Simulation summary

Within DFT (r2SCAN), KNaLiVSe4 in No. 82 is found to have a cell parameter a of 7.163 Å, a c-axis lattice parameter of 8.566 Å, a density ρ of 3.294 g cm⁻³ and an average nearest-neighbour interatomic distance of 2.545 Å. CaMn2P2 in No. 164 (uniaxially strained by -1.5% along [0001]) was studied in r²SCAN+SOC, where its net spin moment equals 1.2 μB per atom. Within DFT-PBEsol, full-Heusler TaFe2Al in Fm-3m is found to have a GH of 149.7 GPa, an isotropic Young's modulus in the Voigt–Reuss–Hill (VRH) scheme of 371.7 GPa, a C11 of 439.6 GPa, a C12 of 140.2 GPa and a C44 of 149.6 GPa. Within DFT-PBEsol, Ti2PtRuSi2 in No. 31 (remark: without LO-TO splitting) is found to have a highest Γ-point phonon frequency of 438 cm^-1. VMo2N3 in R32 was studied in DFT-PBEsol, where its formation energy from the elements equals -0.9 eV per atom. ScRhCuSi2 in No. 119 was studied in BEEF-vdW, where its volume equals 15 A^3/atom. CuTeF6 in No. 225 was studied in DFT-PBEsol, where its average DOS within approximately ±0.2 eV of the Fermi level equals 0.201 states/eV per atom, its GH equals 22.95 GPa, its isotropic Young's modulus in the Voigt–Reuss–Hill (VRH) scheme equals 62.57 GPa, its C11 equals 142.3 GPa, its C12 equals 42.96 GPa and its C44 equals 12.88 GPa. Within HISS, Hg2Sn2As3Sb in No. 5 is found to have a volume of 29 A^3/atom. Within DFT-PBEsol, MgHgBeS3 in No. 44 (biaxially strained by -4.5% in the (001) plane) is found to have a lowest optical phonon frequency at Γ (imaginary shown as negative) of 24.27 cm^-1. Within DFT (r2SCAN), Be3Hg3S4Se2 in No. 156 is found to have a density ρ of 6.136 g cm⁻³, an average nearest-neighbour interatomic distance of 2.270 Å, a cell parameter a of 3.787 Å, a c-axis lattice parameter of 19.93 Å and a ⟨dNN⟩ (Be site, 4-fold coordination) of 2.236 Å. Zn2Si in No. 225 (biaxially strained by +2% in the (001) plane) was studied in DFT (r2SCAN), where its average DOS within approximately ±0.2 eV of the Fermi level equals 0.195 states/eV per atom, its average vF equals 10.01 10⁵ m/s, its E_strain equals 3.568 meV per atom and its ⟨σ∥⟩ (tension positive) equals 1.670 GPa. Cs2O8IBr in No. 119 was studied in DFT (r2SCAN) (remark: doubtful: the cell and its end members may not have kept one structure), where its energy of mixing ΔE_mix (reference states: CsO4Br and CsO4I, both in space group I41/amd) equals 1.220 meV per atom. Ga2Al2P3Sb in No. 8 was studied in GFN1-xTB (tight binding), where its GH equals 33.91 GPa, its isotropic Young's modulus in the Voigt–Reuss–Hill (VRH) scheme equals 87.43 GPa, its highest zone-center phonon frequency of the computed cell equals 422.2 cm^-1, its Poisson's ratio from the Hill-averaged bulk and shear moduli equals 0.289, its theoretical Vickers hardness (Hv, empirical model) equals 5.120 GPa and its polycrystalline P-wave velocity equals 5.556 km s⁻¹. MgGe2Zn2O5 in No. 160 was studied in DFT (r2SCAN), where its density ρ equals 4.567 g cm⁻³, its average nearest-neighbour interatomic distance equals 1.983 Å, its cell parameter a equals 3.232 Å, its c-axis lattice parameter equals 45.87 Å and its ⟨dNN⟩ (Ge site, 4-fold coordination) equals 2.285 Å. PbS2 in No. 140 (uniaxially strained by +3.6% along [100]) was studied in PET-OMAD-S (machine-learned potential), where its E_strain equals 3.983 meV per atom and its uniaxial normal stress (compression negative) equals 1.530 GPa. Within DFT-PBEsol, ordered HfTe1.5Se0.5 in No. 8 is found to have an average DOS within approximately ±0.4 eV of the Fermi level of 0.241 states/eV per atom. Within r²SCAN+SOC, SrZnPdGe2 in No. 119 is found to have a formation energy from the elements of -0.6 eV per atom. RbNa2YCl6 in No. 146 was studied in PET-OMAD-S (machine-learned potential), where its lowest optical phonon frequency at Γ (imaginary shown as negative) equals 47.10 cm^-1. Within DFT (r2SCAN), La3ZnN in No. 123 is found to have a formation energy from the elements of -0.8 eV per atom. Within MS-B86bl, CaZr2TeO8 in No. 65 is found to have a volume of 13 A^3/atom. Within hybrid DFT (HSE06), CuHg2BSe2S2 in Pmn21 is found to have a theoretical band gap Eg of 1.2 eV. CsNaIn2Br4 in P2/m was studied in r²SCAN+SOC, where its formation energy from the elements equals -1.3 eV per atom. La4Y2O9 in No. 156 was studied in PET-OMAD-S (machine-learned potential) (remark: without LO-TO splitting), where its highest Γ-point phonon frequency equals 514 cm^-1. Within DFT (r2SCAN), K2NaAgO2 in P-4m2 is found to have a highest zone-center phonon frequency of the computed cell of 331.7 cm^-1 and an energy of mixing ΔE_mix (reference states: KNaO and KAgO, both in space group P4/nmm) of 6.124 meV per atom.